First-principles data

| crystal | symmetry | functional | theoretical Eg [eV] |
|---|---|---|---|
| ZrClF | P63/mmc | LDA | 0.00 |